First-principles data

Within r2SCAN + Landauer transport, N at the Σ13 (320)[001] symmetric tilt grain boundary in fcc Cu (interstitial, 4.34 solute atoms per nm²) (remark: this method missed its lab check on pure metals' clean boundaries; may not be converged) is found to have an excess specific resistance relative to the clean boundary of 0.634 fΩ m², an area-specific resistance of 0.751 fΩ m², a mean reflection coefficient for electrons of 46.7 % and an areal Landauer conductance of 0.6221 ×10¹⁵ S/m².

the gas-phase dissociative electron attachment e⁻ + YCl2 → YCl⁻ + Cl was studied in PBE0-D3(BJ)//ωB97X-D3(BJ) (remark: not checked against measurements), where its thermodynamic energy threshold E_thr at 0 K equals 4.34 eV.

CHCHC* → CHC* + CH* on Si-terminated tetragonal MoSi₂(112) was studied in harmonic transition-state theory on optB88-vdW//rev-vdW-DF2 (remark: the same calculation in rev-vdW-DF2 missed its lab check on barriers; a much lower path may exist), where its log10 of the forward rate coefficient in s⁻¹ at 200 °C equals -11.9, its log10 of the forward rate coefficient in s⁻¹ at 300 °C equals -7.5 and its log10 of the forward rate coefficient in s⁻¹ at 400 °C equals -4.4.

the product complex of the gas-phase reaction Zr(N(CH3)2)4 + Si(OH)(NH2)3 → Zr(OSi(NH2)3)(N(CH3)2)3 + HN(CH3)2 (singlet; second reactant: a molecular model of a silanol on nitride; surface modeled: silicon nitride) was studied in ωB97M-V//ωB97X-D3(BJ) (remark: not checked against measurements), where its 298 K enthalpy referenced to the isolated reactants equals -167.8 kJ mol⁻¹.

Within r2SCAN+rVV10//rev-vdW-DF2, the Al(CH₃)F* fragmentation step giving AlF* + CH₃* on an Mo(321) slab (remark: this method puts whole depositions too far uphill) is found to have a reaction energy at infinite separation of the adsorbed species of -0.62 eV.

Within DD-PBE0, the F_O defect in a-In-Ga-Zn-O with a cation ratio of In:Ga:Zn = 5:1:3 (first shell of the O site before the defect is introduced: Ga at 1.88 Å, In at 2.16, 2.18 and 2.23 Å) (remark: a learned potential made the glass; not checked against measurements; one site in one model) is found to have an incorporation energy of ½F₂ into the O vacancy (initial charge 0, final charge +1, Fermi energy at the CBM, negative if exothermic) of -4.38 eV and an incorporation energy of ½F₂ into the O vacancy (initial charge +2, final charge +1, Fermi energy at the CBM, negative if exothermic) of -4.18 eV.

The aluminum interstitial in VN in P6̄m2, hexagonal was studied in optB86b-vdW on r2SCAN geometries (remark: not checked against measurements; a structure wasn't relaxed in its final electronic state), where its dissolution energy of Al, referenced to bulk Al equals 8.33 eV.

the IrH(CO)₃* fragmentation step giving IrH(CO)₂* + CO* on an Ir(111) slab was studied in harmonic transition-state theory on r2SCAN+rVV10//rev-vdW-DF2 (remark: the same calculation in rev-vdW-DF2 missed its lab check on barriers), where its log10 of the forward rate coefficient in s⁻¹ at 200 °C equals 12.5, its log10 of the forward rate coefficient in s⁻¹ at 300 °C equals 12.6, its log10 of the forward rate coefficient in s⁻¹ at 400 °C equals 12.6 and its log10(k_rev/s⁻¹) at 300 °C, per site at unit coverages equals 7.5.

LaPd₅ in P6/mmm, hexagonal (r2SCAN lattice parameters and atomic positions) was studied in r2SCAN+SOC + Boltzmann transport with a constant mean free path (remark: the same calculation in r2SCAN missed its lab check), where its ordinary Hall coefficient R_0 at 295 K in a weak field parallel to a (negative for electron-like carriers) equals 2.25 ×10⁻¹⁰ m³/C, its ordinary part of the weak-field Hall coefficient at 295 K for H//c (R_H < 0 if electron-like) equals 3.33 ×10⁻¹⁰ m³/C and its ordinary R_H at 295 K (low-field limit, directional average, negative if electron-like) equals 2.61 ×10⁻¹⁰ m³/C.

Within ωB97X-D3(BJ), gaseous 1-C4H8 (name: 1-butene) is found to have a zero-point energy of 2.980 eV.

The initial uptake of MoCl5 after the inhibitor C6H6 (100 Pa; a layer with a one-molecule gap in each cell wherever it stays) on bare Mo(110) versus amorphous Si3N4 with 4.3 NH2 and 4.3 NH per nm² (precursor at 10 Pa) was studied in transition-state theory on r2SCAN+rVV10 (no better than guessing on published processes) (remark: this method missed its lab check on sticking probabilities; first steps on ideal surfaces, not a film's selectivity; one patch of a glass that a learned potential made; the slab has a lower form; this approach missed its lab check on selectivity; uptake on Mo(110) may be too high; uptake on Si3N4 may be too high), where its base-10 logarithm of the uptake rate on Mo(110) relative to Si₃N₄ at 250 °C equals 0.0, its base-10 logarithm of the uptake rate on Mo(110) relative to Si₃N₄ at 400 °C equals 0.1 and its base-10 logarithm of the uptake rate on Mo(110) relative to Si₃N₄ at 550 °C equals 0.5.

Within RPBE//r2SCAN+rVV10, the reaction Ni* + F* + Sn(acac)2(g) → Ni(acac)* + SnF(acac)(g) at a top Ni atom (originally bonded to 5 F) on NiF₂ (110) surface (1.20 nm^2 surface supercell) (remark: not checked against measurements) is found to have a ΔE of ligand uptake of -0.37 eV.